Formula, System, Functional, Remark, Segregation energy from an interstitial site in bulk Cu (negative if bound) (most stable site) [eV]
C at the coincidence interface of Cu(111) with W(110), "one solute atom per 1.11 nm², matched at 10:8 surface cells, rotated by 5.3°, W strained by -0.3% and -2.3%", PBEsol, "not checked against measurements; an idealized interface, with no sites tried inside the W", -1.86